Within PBEsol, TiRhPt (space group P63/mmc) is found to have a calculated bandgap of 0.0 eV.
33R-SiC (biaxially strained by +1.5% in the (0001) plane) was studied in PBEsol, where its total (electronic + ionic) dielectric constant equals 11. Experimentally, unstrained SiC (phase not stated) has a static permittivity of 10.03.
Within HSE06, Ta5Si (space group R-3m) (remark: doubtful: the cells may differ in a second way, such as a distortion that only some of them made, so their differences needn't come from the stated change) is found to have a lowest ω_opt(Γ) (< 0 if imaginary) of -94.42 1/cm.
Within r2SCAN, ScZn2SbS5O (space group P1) is found to have an electron band mass of 1.83 m_e.
Within HSEsol+SOC, Pt3CuAl2 (space group P4/mmm) is found to have an atomic volume of 14 Å3/atom.
ZrNb3C2N2 (space group P3m1) was studied in HSE12+SOC, where its DOS near EF (about ±0.2 eV) equals 0.415 states/eV per atom.
Within HSE06, YAgHfS4 (space group Imma) is found to have a calculated bandgap of 1.7 eV.
Within PBEsol, LiNaGeF6 (space group P312) is found to have a formation energy of -2.7 eV per atom.
C (space group R-3m) (+2.4% uniaxial strain along [0001]) was studied in rVV10, where its ΔE vs. the undeformed cell equals 0.350 meV/atom and its uniaxial stress σ (positive in tension) equals 1.017 GPa.
Pd6CuAu2Zn3 (space group Cmmm) (at a pressure of 20 GPa) was studied in r2SCAN, where its DOS near EF (about ±0.4 eV) equals 0.239 states/eV per atom.
Within MN15-L, TiP2S6 (space group R3) is found to have an electron band mass of 1.63 m_e.
Zr2RuZn (space group P4/mmm) was studied in PET-MAD-S 1.6 (machine-learned potential), where its modulus of rigidity (Hill average) equals 30.24 GPa, its aggregate Young's modulus Y (VRH) equals 83.56 GPa, its c11 equals 165.3 GPa, its c12 equals 89.00 GPa, its c13 equals 103.9 GPa and its c33 equals 135.7 GPa.
CoAuCu (space group P3m1) was studied in MACE-MPA-0 (machine-learned potential), where its atomic volume equals 14 Å3/atom.
Within r²SCAN+D3(BJ), ScBi3Se2Te4 (space group Pm) is found to have a crystal density of 6.986 g/cm³, a mean nearest-neighbour distance of 2.897 Å, a length of lattice vector a of 7.417 Å, a b-axis lattice constant of 4.207 Å, a lattice parameter c of 10.52 Å and a β (conventional cell) of 104.0 degrees.
CdAg6Al (space group P-6m2) was studied in MACE-MPA-0 (machine-learned potential), where its modulus of rigidity (Hill average) equals 24.51 GPa, its aggregate Young's modulus Y (VRH) equals 66.60 GPa, its c11 equals 109.0 GPa, its c12 equals 66.79 GPa, its c13 equals 55.67 GPa and its c33 equals 132.4 GPa.
Within BEEF-vdW, Mg4Sc4ZnAg (space group Cmmm) is found to have a DOS near EF (about ±0.2 eV) of 1.169 states/eV per atom.